Formula	Space group	Method	Result
Hf2ZrTiN2	Amm2	PBEsol	density of states within about 0.2 eV of the Fermi energy 0.445 states/eV per atom; direction-averaged ω_p 3.817 eV; mean ρ_0 × λ over crystal directions 14.83 10⁻¹⁶ Ω m²
LaPtO4	P-1, #2	HSE06	shear modulus (VRH average) 37.90 GPa; E_VRH 100.2 GPa; Hill-averaged Poisson ratio 0.322; longitudinal sound velocity v_l (polycrystalline) 4.367 km/s; isotropic aggregate V_S 2.236 km/s; Debye characteristic temperature from elastic data 305.6 K